First-principles data

Task: estimate the r2SCAN+rVV10 result for Fm-3m CaF2(110) on Fm-3m KF(100).
Answer: work of interfacial separation 0.772 J/m^2, minimum interfacial distance 2.36 Å and interfacial dipole energy 1.43 eV